DFT results

compound  symmetry  case  method  remark  result
theta-aluminum oxide  -  H_{i}-H_{i} complex, charge +1, spin 1/2, about C1 symmetry, nucleus: O with 3 Al at 1.77 to 1.87 Å, 2.19 Å from the atom with the most spin  PBEsol on HSE06 geometries  this charge is never the stable one  ¹⁷O isotropic hyperfine coupling constant -39.3 MHz; A_dip(¹⁷O) (A∥ = A_iso + 2A_dip) -8.14 MHz; oxygen-17 quadrupole coupling constant (QCC) 2.71 MHz; atomic spin population (Voronoi partitioning) 0.049 electrons
HZO  #7  N_{O}-N_{O} complex, polar orthorhombic phase, Hf and Zr in alternate (001) planes, charge -1, spin 1/2, on the O site with 2 Hf and 1 Zr at a mean 2.11 Å and the O site with 2 Hf and 2 Zr at a mean 2.19 Å, about C1 symmetry, nucleus: O with 2 Hf at 2.04 to 2.16 Å and 1 Zr at 2.15 Å, 2.68 Å from the atom with the most spin  DD-PBE0 on HSE06 geometries  this charge is never the stable one  ¹⁷O isotropic hyperfine coupling constant -13.7 MHz; A_dip(¹⁷O) (A∥ = A_iso + 2A_dip) -7.28 MHz; oxygen-17 quadrupole coupling constant (QCC) 1.66 MHz; atomic spin population (Voronoi partitioning) 0.043 electrons
MgO  Fm-3m  B on Mg's site next to Sc on Mg's site, charge -1, spin 1/2, about Cs symmetry, nucleus: O with 5 Mg at 2.05 to 2.21 Å and 1 Sc at 2.13 Å, 2.96 Å from the atom with the most spin  DD-PBE0 on HSE06 geometries  -  ¹⁷O isotropic hyperfine coupling constant -18.7 MHz; A_dip(¹⁷O) (A∥ = A_iso + 2A_dip) -4.31 MHz; oxygen-17 quadrupole coupling constant (QCC) -1.26 MHz; atomic spin population (Voronoi partitioning) 0.032 electrons
hafnium orthosilicate  #141  F_{O}-Y_{Hf} complex, charge -1, spin 1/2, about Cs symmetry, nucleus: O with 1 Si at 1.64 Å and 2 Hf at 2.12 to 2.18 Å, 2.88 Å from the atom with the most spin  r²SCAN on HSE06 geometries  this charge is never the stable one; in a test radical the isotropic part was over 25% off the all-electron value  ¹⁷O isotropic hyperfine coupling constant -68.5 MHz; A_dip(¹⁷O) (A∥ = A_iso + 2A_dip) -7.73 MHz
monoclinic zirconium dioxide  -  Tc_{Zr} defect, charge +1, spin 1, about C1 symmetry, nucleus: O with 1 Tc at 1.97 Å and 2 Zr at 2.13 to 2.17 Å, 1.97 Å from the atom with the most spin  hybrid DFT (HSE06)  -  ¹⁷O isotropic hyperfine coupling constant -2.11 MHz; A_dip(¹⁷O) (A∥ = A_iso + 2A_dip) -6.35 MHz; oxygen-17 quadrupole coupling constant (QCC) -5.08 MHz; EFG asymmetry parameter η 0.10; atomic spin population (Voronoi partitioning) 0.109 electrons; spin-up minus spin-down s occupation in the atom's PAW sphere 0.001 electrons
monoclinic hafnia  #14  Nb_{Hf}-N_{i} complex, charge +1, spin 1/2, about C1 symmetry, nucleus: O with 3 Hf at 2.05 to 2.08 Å and 1 O at 2.36 Å, 3.17 Å from the atom with the most spin  PBEsol on HSE06 geometries  this charge is never the stable one  ¹⁷O isotropic hyperfine coupling constant -9.53 MHz; A_dip(¹⁷O) (A∥ = A_iso + 2A_dip) -8.05 MHz; oxygen-17 quadrupole coupling constant (QCC) -0.91 MHz; atomic spin population (Voronoi partitioning) 0.048 electrons
low quartz (silicon dioxide)  -  C_{Si}-Zr_{Si} complex, charge -1, spin 1/2, about C1 symmetry, nucleus: O with 2 Si at 1.60 Å, 2.72 Å from the atom with the most spin  r²SCAN on HSE06 geometries  a lower, rearranged state exists; in a test radical the isotropic part was over 25% off the all-electron value  ¹⁷O isotropic hyperfine coupling constant -9.32 MHz; A_dip(¹⁷O) (A∥ = A_iso + 2A_dip) -2.66 MHz
rutile titania  -  Pt_{Ti} defect, charge -1, spin 1/2, about D2h symmetry, nucleus: O with 3 Ti at 1.95 Å, 4.55 Å from the atom with the most spin, mean of 2 alike  PBEsol on HSE06 geometries  -  ¹⁷O isotropic hyperfine coupling constant -1.50 MHz; A_dip(¹⁷O) (A∥ = A_iso + 2A_dip) -1.30 MHz; oxygen-17 quadrupole coupling constant (QCC) 0.86 MHz; atomic spin population (Voronoi partitioning) 0.009 electrons
zinc(II) oxide  -  Os_{Zn} defect, charge +1, spin 3/2, about Cs symmetry, nucleus: O with 3 Zn at 1.95 to 2.07 Å and 1 Os at 1.96 Å, 1.96 Å from the atom with the most spin, mean of 2 alike  r²SCAN on HSE06 geometries  the ground state is unsure; in a test radical the isotropic part was over 25% off the all-electron value  ¹⁷O isotropic hyperfine coupling constant -16.8 MHz; A_dip(¹⁷O) (A∥ = A_iso + 2A_dip) 3.78 MHz
beta-gallium(III) oxide  -  N_{O}-Zn_{Ga} complex, charge +2, spin 1, on the Ga site with 4 O at a mean 1.84 Å and the O site with 3 Ga at a mean 1.91 Å, about C1 symmetry, nucleus: O with 1 N at 1.27 Å and 1 Ga at 2.05 Å, 1.27 Å from the atom with the most spin  PBEsol on HSE06 geometries  the ground state is unsure  ¹⁷O isotropic hyperfine coupling constant -8.99 MHz; A_dip(¹⁷O) (A∥ = A_iso + 2A_dip) 18.5 MHz; oxygen-17 quadrupole coupling constant (QCC) -7.74 MHz; atomic spin population (Voronoi partitioning) 0.432 electrons
alpha-quartz germania  #152  Al_{Ge}-F_{O} complex, charge +1, spin 1/2, about C1 symmetry, nucleus: O with 1 Al at 1.68 Å and 1 Ge at 1.73 Å, 2.77 Å from the atom with the most spin  PBEsol on HSE06 geometries  HSE06, which gave the structure, may spread the hole too far  ¹⁷O isotropic hyperfine coupling constant -3.42 MHz; A_dip(¹⁷O) (A∥ = A_iso + 2A_dip) -19.2 MHz; oxygen-17 quadrupole coupling constant (QCC) -4.98 MHz; atomic spin population (Voronoi partitioning) 0.126 electrons
C-type yttria  -  Ge_{Y}-Ge_{Y} complex, charge +1, spin 1/2, on the Y site with 6 O at a mean 2.28 Å and the Y site with 6 O at a mean 2.28 Å, about C1 symmetry, nucleus: O with 1 Ge at 1.89 Å and 3 Y at 2.37 to 2.47 Å, 1.89 Å from the atom with the most spin  hybrid DFT (HSE06)  this charge is never the stable one  ¹⁷O isotropic hyperfine coupling constant -63.6 MHz; A_dip(¹⁷O) (A∥ = A_iso + 2A_dip) -16.7 MHz; oxygen-17 quadrupole coupling constant (QCC) -5.04 MHz; EFG asymmetry parameter η 0.32; atomic spin population (Voronoi partitioning) 0.105 electrons; spin-up minus spin-down s occupation in the atom's PAW sphere 0.008 electrons